First-principles data

When the reaction Y* + CH3COOH(g) → Y(CH3COO)* + H* (on O) at a top Y atom (originally bonded to 5 O) on clean Y<sub>2</sub>O<sub>3</sub>(111) surface of the bixbyite phase (1.94 nm² cell) is calculated with HSE06-D3(BJ)//r²SCAN+rVV10 (remark: not checked against measurements; a state may be metastable), the reaction energy of ligand uptake is -2.76 eV.
We ran RPBE//r²SCAN+rVV10 on the reaction NiBr* + Cl* + HBr(g) → NiBr2* + HCl(g) at the added Ni atom (originally bonded to 4 Cl) on NiCl<sub>2</sub>(10-14) with an extra NiCl<sub>2</sub> formula unit (1.44 nm² cell) (remark: not checked against measurements; its electronic state is in doubt) and found that its reaction energy of ligand uptake is -0.02 eV.
We ran RPBE//r²SCAN+rVV10 on the reaction In(OH)* + F* + H2O(g) → In(OH)2* + HF(g) at a top In atom (originally bonded to 6 F) on InF<sub>3</sub>(01-12) slab (1.17 nm² cell) (remark: not checked against measurements) and found that its reaction energy of ligand uptake is 0.26 eV.
We ran HSE06-D3(BJ)//r²SCAN+rVV10 on the reaction Ga* + N2H4(g) → Ga(N2H4)* at a top Ga atom (originally bonded to 5 F) on GaF<sub>3</sub>(01-12), fivefold site (2.01 nm² cell) (remark: not checked against measurements) and found that its reaction energy of ligand uptake is -2.44 eV.
When the reaction Ti(acnac)* + Hacnac(g) → Ti(acnac)2* + H* (on O) (acnac = 4-iminopent-2-en-2-olate) at a top Ti atom (originally bonded to 5 O) on bare anatase TiO2(101) (1.55 nm² cell) is calculated with RPBE//r²SCAN+rVV10 (remark: not checked against measurements; a state may be metastable; crowded by its periodic images; the last uptake includes an O atom's return to its site), the reaction energy of ligand uptake is 0.19 eV.
We ran r²SCAN+rVV10 on the reaction Ca* + F* + SiH4(g) → CaH* + SiH3F(g) at a top Ca atom (originally bonded to 7 F) on CaF<sub>2</sub>(111) slab (1.52 nm² cell) (remark: not checked against measurements) and found that its reaction energy of ligand uptake is 1.38 eV.
When the reaction La(HCOO)* + Cl* + HCOOH(g) → La(HCOO)2* + HCl(g) at a top La atom (originally bonded to 8 Cl) on LaCl<sub>3</sub>(10-10) slab (1.96 nm² cell) is calculated with HSE06-D3(BJ)//r²SCAN+rVV10 (remark: not checked against measurements), the reaction energy of ligand uptake is 0.04 eV.
When the reaction Hf(C2H5)2* + F* + Zn(C2H5)2(g) → Hf(C2H5)3* + ZnF(C2H5)(g) at a top Hf atom (originally bonded to 6 F; already out on the surface, 6.3 Å from its lattice site) on fluorinated (-111)-oriented slab of monoclinic HfO<sub>2</sub> with 18.3 × 10¹⁴ fluorine atoms per cm² (in a rebuilt form of the surface, 1.31 nm² cell) is calculated with HSE06-D3(BJ)//r²SCAN+rVV10 (remark: not checked against measurements; the surface has many rebuilt forms, and lower ones may exist; the surface is metastable, as it has a lower form), the reaction energy of ligand uptake is 1.25 eV.
We ran rev-vdW-DF2//r²SCAN+rVV10 on the reaction Sn* + F* + Ga(NMe2)3(g) → Sn(NMe2)* + GaF(NMe2)2(g) at a top Sn atom (originally bonded to 5 O and 1 F) on fluorinated (110) surface of rutile SnO<sub>2</sub> bearing 9.3 F atoms per nm² (1.29 nm² cell) (remark: not checked against measurements; a ligand is more a radical than an anion; electrons also move or pair; its electronic state is in doubt; sensitive to the slab's thickness) and found that its reaction energy of ligand uptake is -1.16 eV.
We ran r²SCAN+rVV10 on the reaction Al* + N2H4(g) → Al(N2H4)* at a top Al atom (originally bonded to 6 F) on 6-coordinate surface site on α-AlF<sub>3</sub>(01-12) (1.92 nm² cell) (remark: not checked against measurements; a state may be metastable) and found that its reaction energy of ligand uptake is -2.70 eV.
When the reaction Mg* + CNCH3(g) → Mg(CNCH3)* at a top Mg atom (originally bonded to 5 Cl) on MgCl2(10-14) (1.56 nm² cell) is calculated with ωB97M-V//r²SCAN+rVV10 (remark: not checked against measurements), the reaction energy of ligand uptake is -0.84 eV.
We ran ωB97M-V//r²SCAN+rVV10 on the reaction Al(CH3COO)2* + F* + CH3COOH(g) → Al(CH3COO)3* + HF(g) at a top Al atom (originally bonded to 3 O and 3 F) on fluorinated α-phase Al<sub>2</sub>O<sub>3</sub>(0001) with 15.3 F per square nanometre (1.37 nm² cell) (remark: not checked against measurements) and found that its reaction energy of ligand uptake is -0.20 eV.
When the reaction La(tfac)2* + Htfac(g) → La(tfac)3* + H* (on O) (tfac = trifluoroacetylacetonate) at a top La atom (originally bonded to 6 O) on bare hexagonal La2O3(0001) (1.20 nm² cell) is calculated with RPBE//r²SCAN+rVV10 (remark: not checked against measurements; crowded by its periodic images), the reaction energy of ligand uptake is 0.31 eV.
When the reaction Ga(NMe2)* + F* + Ga(NMe2)3(g) → Ga(NMe2)2* + GaF(NMe2)2(g) at a top Ga atom (originally bonded to 3 N and 3 F) on (0001) surface of GaN with an F : top-Ga ratio of 3 : 4 (1.40 nm² cell) is calculated with ωB97M-V//r²SCAN+rVV10 (remark: not checked against measurements; a state may be metastable; the polar slab has an unscreened field), the reaction energy of ligand uptake is -0.39 eV.
When the reaction Zn(OH)* + F* + H2O(g) → Zn(OH)2* + HF(g) at a top Zn atom (originally bonded to 5 F) on ZnF<sub>2</sub>(110) slab (1.65 nm² cell) is calculated with rev-vdW-DF2//r²SCAN+rVV10 (remark: not checked against measurements), the reaction energy of ligand uptake is 0.10 eV.
When the reaction HfH* + F* + SiH4(g) → HfH2* + SiH3F(g) at a top Hf atom (originally bonded to 6 F) on non-crystalline HfOF<sub>2</sub> (1.39 nm² cell) is calculated with HSE06-D3(BJ)//r²SCAN+rVV10 (remark: not checked against measurements; one site of one small amorphous model), the reaction energy of ligand uptake is 0.84 eV.
When the reaction Sc(acnac)* + F* + Hacnac(g) → Sc(acnac)2* + HF(g) (acnac = 4-iminopent-2-en-2-olate) at a top Sc atom (originally bonded to 5 F) on ScF3(100) at its fivefold site (1.62 nm² cell) is calculated with RPBE//r²SCAN+rVV10 (remark: not checked against measurements; a state may be metastable; includes a rearrangement of the surface), the reaction energy of ligand uptake is 2.20 eV.
We ran r²SCAN+rVV10 on the reaction CoH* + Cl* + H2(g) → CoH2* + HCl(g) at the added Co atom (originally bonded to 4 Cl) on CoCl<sub>2</sub>(10-14) with an extra CoCl<sub>2</sub> formula unit (1.49 nm² cell) (remark: not checked against measurements; a state may be metastable; another spin state is close in energy) and found that its reaction energy of ligand uptake is 1.44 eV.
We ran rev-vdW-DF2//r²SCAN+rVV10 on the reaction Cu* + PMe3(g) → Cu(PMe3)* at a top Cu atom (originally bonded to 3 I) on CuI(110) slab (1.52 nm² cell) (remark: not checked against measurements; includes a rearrangement of the surface) and found that its reaction energy of ligand uptake is -1.24 eV.
We ran rev-vdW-DF2//r²SCAN+rVV10 on the reaction ZrBr* + F* + SiBr4(g) → ZrBr2* + SiFBr3(g) at a top Zr atom (originally bonded to 6 F) on non-crystalline ZrF<sub>4</sub> (1.39 nm² cell) (remark: not checked against measurements; one site of one small amorphous model) and found that its reaction energy of ligand uptake is 0.15 eV.
We ran r²SCAN+rVV10 on the reaction Mg* + F* + CH3COOH(g) → Mg(CH3COO)* + HF(g) at a top Mg atom (originally bonded to 5 F) on MgF<sub>2</sub>(110) slab (1.58 nm² cell) (remark: not checked against measurements) and found that its reaction energy of ligand uptake is -0.46 eV.
When the reaction Hf* + F* + H(Me2amd)(g) → Hf(Me2amd)* + HF(g) (Me2amd = N,N'-dimethylacetamidinate) at a top Hf atom (originally bonded to 6 F) on HfF<sub>4</sub>(-111) slab (1.78 nm² cell) is calculated with ωB97M-V//r²SCAN+rVV10 (remark: not checked against measurements), the reaction energy of ligand uptake is -0.63 eV.
We ran ωB97M-V//r²SCAN+rVV10 on the reaction Ag* + CO(g) → Ag(CO)* at a top Ag atom (originally bonded to 4 Cl) on AgCl(100) slab (1.81 nm² cell) (remark: not checked against measurements; the whole slab distorted, so it may not be the real surface) and found that its reaction energy of ligand uptake is -0.30 eV.
When the reaction Cu* + Cl* + HI(g) → CuI* + HCl(g) at a top Cu atom (originally bonded to 3 Cl) on CuCl(110) slab (1.60 nm² cell) is calculated with rev-vdW-DF2//r²SCAN+rVV10 (remark: not checked against measurements; the whole slab distorted, so it may not be the real surface), the reaction energy of ligand uptake is -0.54 eV.
We ran HSE06-D3(BJ)//r²SCAN+rVV10 on the reaction Co* + F* + Sn(acac)2(g) → Co(acac)* + SnF(acac)(g) at a top Co atom (originally bonded to 5 F) on CoF<sub>2</sub>(110) slab (1.25 nm² cell) (remark: not checked against measurements) and found that its reaction energy of ligand uptake is -0.78 eV.
We ran ωB97M-V//r²SCAN+rVV10 on the reaction Sr(CO)* + CO(g) → Sr(CO)2* at a top Sr atom (originally bonded to 7 F) on SrF2(111) (1.29 nm² cell) (remark: not checked against measurements; a state may be metastable) and found that its reaction energy of ligand uptake is 1.77 eV.
We ran HSE06-D3(BJ)//r²SCAN+rVV10 on the reaction La(SCH3)2* + F* + CH3SH(g) → La(SCH3)3* + HF(g) at a top La atom (originally bonded to 9 F) on LaF<sub>3</sub>(0001) slab (1.33 nm² cell) (remark: not checked against measurements) and found that its reaction energy of ligand uptake is 0.54 eV.
We ran HSE06-D3(BJ)//r²SCAN+rVV10 on the reaction ZrBr2* + F* + HBr(g) → ZrBr3* + HF(g) at the added Zr atom (originally bonded to 6 F) on (100) surface of β-ZrF<sub>4</sub> with one ZrF<sub>4</sub> unit added (1.54 nm² cell) (remark: not checked against measurements; a state may be metastable) and found that its reaction energy of ligand uptake is -0.04 eV.
When the reaction Mg* + F* + Al(CH3)3(g) → Mg(CH3)* + AlF(CH3)2(g) at a top Mg atom (originally bonded to 3 O and 3 F) on fluorinated MgO(111), with 13.1 F per nm² (1.22 nm² cell) is calculated with rev-vdW-DF2//r²SCAN+rVV10 (remark: not checked against measurements), the reaction energy of ligand uptake is 0.98 eV.
When the reaction FeCl2* + CO(g) → FeCl2(CO)* at the added Fe atom (originally bonded to 4 Fe) on adatom-bearing Fe(110) (1.44 nm² cell) is calculated with r²SCAN+rVV10 (remark: not checked against measurements; a ligand lies nearer to the terrace than to the adatom; a state may be metastable), the reaction energy of ligand uptake is -2.29 eV.
We ran RPBE//r²SCAN+rVV10 on the reaction Ga(CF3COO)2* + F* + CF3COOH(g) → Ga(CF3COO)3* + HF(g) at a top Ga atom (originally bonded to 3 F and 2 O) on fluorinated (010)-oriented beta-phase Ga<sub>2</sub>O<sub>3</sub>, fluorine areal density 11.6×10¹⁴ cm⁻² (1.37 nm² cell) (remark: not checked against measurements; a state may be metastable; the surface is metastable, as it has a lower form) and found that its reaction energy of ligand uptake is 1.16 eV.
We ran r²SCAN+rVV10 on the reaction Cu(NH2)* + Cl* + NH3(g) → Cu(NH2)2* + HCl(g) at a top Cu atom (originally bonded to 4 Cl) on CuCl<sub>2</sub>(001) slab (1.67 nm² cell) (remark: not checked against measurements; a lower magnetic state may exist; another spin state is close in energy; its electronic state is in doubt) and found that its reaction energy of ligand uptake is 0.80 eV.